a-SiO$_{2}$ (4.1 Si-CH$_{3}$/nm²), C atom (in a molecule with no bond to the surface; bonded to H and 2 C; one of 5 alike) of intact adsorbed SiPh(OMe)3, adsorbed at a surface density of 0.69 × 10¹⁴ per cm²; PBEsol ΔSCF on r2SCAN+rVV10 geometries (remark: not checked against measurements; one small patch, and a learned potential made the glass); core-level C 1s binding-energy shift (relative to C bonded to H and 2 C in gaseous SiPh(OMe)3, a mean over 5 such atoms) -1.08 eV